* TiI4* → TiI3* + I* on N/Ti-terminated TiN(100): harmonic transition-state theory on r2SCAN+rVV10//rev-vdW-DF2 (remark: the same calculation in rev-vdW-DF2 missed its lab check on barriers; DFT didn't follow the whole path) log10 of the reverse rate coefficient in s⁻¹ per surface site at 300 °C, for unit coverages of the reacting species -0.5, log10 of the reaction probability per gas-surface collision at 300 °C 0.0